Q: What does LAK on r²SCAN geometries give for an O atom (bonded to 1 In and 2 Zn at 1.86 to 2.06 Å) in amorphous In-Ga-Zn-O (In:Ga:Zn = 2:3:1) (non-defective cell, melt-quench realization 3) (remark: such values missed their lab check; a learned potential made the glass)?
A: The nuclear quadrupole coupling constant C_Q of ¹⁷O is 4.13 MHz.

Q: What does LAK on r²SCAN geometries give for an O atom (bonded to 2 In and 2 Ga; 3.05 Å from the defect) at an O vacancy (charge 0; the missing O was bonded to 3 Ga; nearest metals Ga at 1.5 Å, Ga at 1.6 Å, Ga at 2.4 Å, In at 3.4 Å and Ga at 3.4 Å) in amorphous In-Ga oxide (In:Ga = 1:1) (remark: such values missed their lab check; a learned potential made the glass)?
A: The nuclear quadrupole coupling constant C_Q of ¹⁷O is 2.80 MHz.

Task: estimate the LAK on r²SCAN geometries result for an O atom (bonded to 1 In and 3 Zn; 3.72 Å from the defect) at interstitial H (charge +1; as a hydroxyl; nearest metals Zn at 2.4 Å, Ga at 2.4 Å, In at 2.4 Å, In at 2.5 Å and Zn at 2.6 Å) in amorphous In-Ga-Zn oxide (In:Ga:Zn = 5:1:3) (remark: such values missed their lab check; a learned potential made the glass).
Answer: nuclear quadrupole coupling constant C_Q of ¹⁷O 2.18 MHz

Q: What does r2SCAN meta-GGA give for an O atom (bonded to 1 In and 2 Ga; 2.66 Å from the defect) at interstitial H (charge -1; as H on metal; nearest metals Ga at 1.6 Å, Ga at 1.9 Å, Zn at 3.1 Å, In at 3.1 Å and Ga at 3.4 Å) in amorphous In-Ga-Zn oxide (In:Ga:Zn = 2:1:2) (remark: such values missed their lab check; a learned potential made the glass; usually not the lowest form at this charge; includes a lasting rearrangement of the glass)?
A: The nuclear quadrupole coupling constant C_Q of ¹⁷O is 4.91 MHz and the quadrupolar asymmetry parameter ηQ is 0.45.

Task: estimate the HSE06 on r²SCAN geometries result for an O atom (bonded to 3 In; 3.26 Å from the defect) at interstitial H (charge -1; as H on metal; nearest metals In at 1.8 Å, In at 2.0 Å, In at 2.9 Å, In at 3.1 Å and In at 3.1 Å) in In2O3 with an amorphous structure (remark: such values missed their lab check; a learned potential made the glass; usually not the lowest form at this charge; includes a lasting rearrangement of the glass).
Answer: nuclear quadrupole coupling constant C_Q of ¹⁷O 4.02 MHz

Q: What does r2SCAN meta-GGA give for an O atom (bonded to 1 In, 1 Ga and 1 Zn; to 1 In, 2 Ga and 1 Zn without the defect; 3.73 Å from the defect) at an O vacancy holding two H (charge 0; as two H on metals; the missing O was bonded to 2 Ga and 1 Zn; nearest metals Ga at 1.8 Å, Ga at 2.4 Å, Zn at 2.6 Å, Ga at 3.0 Å and Ga at 3.6 Å) in amorphous In-Ga-Zn-O (In:Ga:Zn = 1:4:1) (remark: such values missed their lab check; a learned potential made the glass; includes a lasting rearrangement of the glass)?
A: The nuclear quadrupole coupling constant C_Q of ¹⁷O is 3.59 MHz and the quadrupolar asymmetry parameter ηQ is 0.38.

Q: What does LAK on r²SCAN geometries give for an O atom (bonded to 2 Ga and 1 Zn; 3.09 Å from the defect) at interstitial H (charge -1; as H on metal; nearest metals Zn at 1.6 Å, Ga at 1.9 Å, Ga at 3.0 Å, Ga at 3.1 Å and Ga at 3.2 Å) in amorphous In-Ga-Zn-O (In:Ga:Zn = 1:2:1) (remark: such values missed their lab check; a learned potential made the glass; usually not the lowest form at this charge; the sign means little, as η is near 1)?
A: The nuclear quadrupole coupling constant C_Q of ¹⁷O is -4.67 MHz.

Q: What does LAK on r²SCAN geometries give for an O atom (bonded to 1 In and 2 Zn at 1.91 to 2.02 Å) in indium zinc oxide (amorphous, 1 In per 5 Zn) (non-defective cell, melt-quench realization 6) (remark: such values missed their lab check; a learned potential made the glass)?
A: The nuclear quadrupole coupling constant C_Q of ¹⁷O is 4.13 MHz.

Task: estimate the HSE06 on r²SCAN geometries result for an O atom (bonded to 1 Ga and 2 Zn; 3.61 Å from the defect) at an O vacancy (charge +2; the missing O was bonded to 1 Ga and 3 Zn; nearest metals Ga at 2.2 Å, Zn at 2.7 Å, Zn at 2.8 Å, Zn at 2.8 Å and Zn at 3.1 Å) in gallium zinc oxide (amorphous, 1 Ga per 1 Zn) (remark: such values missed their lab check; a learned potential made the glass; includes a lasting rearrangement of the glass; the sign means little, as η is near 1).
Answer: nuclear quadrupole coupling constant C_Q of ¹⁷O -5.02 MHz

Task: estimate the LAK on r²SCAN geometries result for an O atom (bonded to 2 In and 2 Ga; 2.54 Å from the defect) at an O vacancy (charge 0; the missing O was bonded to 2 In and 1 Ga; nearest metals In at 1.5 Å, In at 1.8 Å, Ga at 2.2 Å, In at 3.6 Å and Ga at 3.7 Å) in amorphous In-Ga-Zn-O (In:Ga:Zn = 3:2:1) (remark: such values missed their lab check; a learned potential made the glass; the structure isn't a minimum in HSE06).
Answer: nuclear quadrupole coupling constant C_Q of ¹⁷O 2.50 MHz

Q: What does r²SCAN with semicore states give for an O atom (bonded to 3 In and 1 Zn at 1.93 to 2.23 Å) in indium zinc oxide (amorphous, 2 In per 1 Zn) (non-defective cell, melt-quench realization 6) (remark: such values missed their lab check; a learned potential made the glass)?
A: The nuclear quadrupole coupling constant C_Q of ¹⁷O is 1.87 MHz.

Q: What does LAK on r²SCAN geometries give for an O atom (bonded to 2 Ga and 1 Zn; 2.83 Å from the defect) at interstitial H (charge -1; as H on metal; nearest metals Ga at 1.6 Å, Zn at 2.2 Å, Zn at 2.8 Å, Ga at 2.9 Å and Ga at 3.0 Å) in gallium zinc oxide (amorphous, 5 Ga per 1 Zn) (remark: such values missed their lab check; a learned potential made the glass; usually not the lowest form at this charge)?
A: The nuclear quadrupole coupling constant C_Q of ¹⁷O is 4.73 MHz.

Q: What does r2SCAN meta-GGA give for an O atom (bonded to 2 Ga and 1 Zn; 2.95 Å from the defect) at interstitial H (charge -1; as H on metal; nearest metals Ga at 1.5 Å, Ga at 2.6 Å, Ga at 2.8 Å, Ga at 3.1 Å and Zn at 3.1 Å) in gallium zinc oxide (amorphous, 2 Ga per 1 Zn) (remark: such values missed their lab check; a learned potential made the glass; usually not the lowest form at this charge; includes a lasting rearrangement of the glass)?
A: The nuclear quadrupole coupling constant C_Q of ¹⁷O is 5.57 MHz and the quadrupolar asymmetry parameter ηQ is 0.31.

Task: estimate the LAK on r²SCAN geometries result for an O atom (bonded to 1 Ga and 2 Zn; 3.43 Å from the defect) at interstitial H (charge -1; as H on metal; nearest metals Zn at 1.7 Å, Zn at 1.7 Å, Zn at 3.1 Å, Zn at 3.1 Å and Zn at 3.3 Å) in amorphous In-Ga-Zn oxide (In:Ga:Zn = 1:3:6) (remark: such values missed their lab check; a learned potential made the glass; usually not the lowest form at this charge).
Answer: nuclear quadrupole coupling constant C_Q of ¹⁷O 4.80 MHz

Q: What does LAK on r²SCAN geometries give for an O atom (bonded to 2 Ga and 2 Zn at 1.91 to 2.12 Å) in amorphous In-Ga-Zn-O (In:Ga:Zn = 1:3:2) (non-defective cell, melt-quench realization 6) (remark: such values missed their lab check; a learned potential made the glass; the sign means little, as η is near 1)?
A: The nuclear quadrupole coupling constant C_Q of ¹⁷O is -2.87 MHz.

Q: What does HSE06 on r²SCAN geometries give for an O atom (bonded to 4 In; 3.61 Å from the defect) at interstitial H (charge +1; as a hydroxyl; nearest metals In at 2.6 Å, In at 2.7 Å, In at 2.8 Å, In at 2.9 Å and In at 3.1 Å) in indium zinc oxide (amorphous, 5 In per 1 Zn) (remark: such values missed their lab check; a learned potential made the glass)?
A: The nuclear quadrupole coupling constant C_Q of ¹⁷O is -2.35 MHz.

Task: estimate the LAK on r²SCAN geometries result for an O atom (bonded to 2 In and 1 Ga at 1.84 to 2.31 Å) in amorphous In-Ga-Zn-O (In:Ga:Zn = 2:1:3) (non-defective cell, melt-quench realization 6) (remark: such values missed their lab check; a learned potential made the glass; the sign means little, as η is near 1).
Answer: nuclear quadrupole coupling constant C_Q of ¹⁷O -4.67 MHz

Task: estimate the r2SCAN meta-GGA result for an O atom (bonded to 3 In and 1 Zn; 2.36 Å from the defect) at an O vacancy (charge +2; the missing O was bonded to 2 In and 1 Zn; nearest metals In at 2.4 Å, In at 2.4 Å, Zn at 2.7 Å, Zn at 3.0 Å and Zn at 3.4 Å) in indium zinc oxide (amorphous, 1 In per 3 Zn) (remark: such values missed their lab check; a learned potential made the glass).
Answer: nuclear quadrupole coupling constant C_Q of ¹⁷O 3.74 MHz and quadrupolar asymmetry parameter ηQ 0.47

Q: What does r²SCAN with semicore states give for an O atom (bonded to 3 Ga at 1.88 to 2.08 Å) in indium gallium oxide (amorphous, 1 In per 5 Ga) (non-defective cell, melt-quench realization 5) (remark: such values missed their lab check; a learned potential made the glass)?
A: The nuclear quadrupole coupling constant C_Q of ¹⁷O is 4.26 MHz.

Task: estimate the LAK on r²SCAN geometries result for an O atom (bonded to 1 Ga and 2 Zn; 2.94 Å from the defect) at interstitial H (charge -1; as H on metal; nearest metals Zn at 1.7 Å, Ga at 1.7 Å, Ga at 2.7 Å, Zn at 2.8 Å and Zn at 3.1 Å) in gallium zinc oxide (amorphous, 1 Ga per 2 Zn) (remark: such values missed their lab check; a learned potential made the glass; usually not the lowest form at this charge).
Answer: nuclear quadrupole coupling constant C_Q of ¹⁷O 3.83 MHz

Task: estimate the HSE06 on r²SCAN geometries result for an O atom (bonded to 2 In and 2 Zn; 3.05 Å from the defect) at interstitial H (charge +1; as a hydroxyl; nearest metals In at 2.6 Å, In at 2.7 Å, In at 2.7 Å, In at 2.8 Å and In at 2.9 Å) in indium zinc oxide (amorphous, 1 In per 1 Zn) (remark: such values missed their lab check; a learned potential made the glass).
Answer: nuclear quadrupole coupling constant C_Q of ¹⁷O 1.50 MHz

Q: What does LAK on r²SCAN geometries give for an O atom (bonded to 2 In and 1 Zn; 3.19 Å from the defect) at an O vacancy with one H 2.5 Å away (charge -1; as H on metal; the missing O was bonded to 1 In and 3 Zn; the metals nearest to the vacant site are In at 1.6 Å, Zn at 1.8 Å, Zn at 1.8 Å, Zn at 2.1 Å and In at 3.4 Å) in amorphous In-Zn oxide (In:Zn = 1:2) (remark: such values missed their lab check; a learned potential made the glass; it may ionize in a larger cell; metals trap two of the electrons, and in HSE06 such forms are almost never as stable as charge +1)?
A: The nuclear quadrupole coupling constant C_Q of ¹⁷O is 2.34 MHz.

Q: What does HSE06 on r²SCAN geometries give for an O atom (bonded to 3 In and 1 Ga; 3.84 Å from the defect) at an O vacancy holding one H (charge -1; as H on metal; the missing O was bonded to 4 In; nearest metals In at 1.6 Å, In at 2.0 Å, In at 2.3 Å, In at 2.7 Å and In at 3.8 Å) in amorphous In-Ga-Zn oxide (In:Ga:Zn = 4:1:1) (remark: such values missed their lab check; a learned potential made the glass; it may ionize in a larger cell; metals trap two of the electrons, and in HSE06 such forms are almost never as stable as charge +1)?
A: The nuclear quadrupole coupling constant C_Q of ¹⁷O is -2.38 MHz.

Q: What does r2SCAN meta-GGA give for an O atom (bonded to 3 In; 2.93 Å from the defect) at an O vacancy holding one H (charge +1; as H on metal; the missing O was bonded to 1 In and 2 Zn; nearest metals Zn at 1.9 Å, Zn at 2.0 Å, In at 2.3 Å, Zn at 2.8 Å and Zn at 3.1 Å) in amorphous In-Ga-Zn-O (In:Ga:Zn = 5:1:6) (remark: such values missed their lab check; a learned potential made the glass; includes a lasting rearrangement of the glass)?
A: The nuclear quadrupole coupling constant C_Q of ¹⁷O is 5.48 MHz and the quadrupolar asymmetry parameter ηQ is 0.50.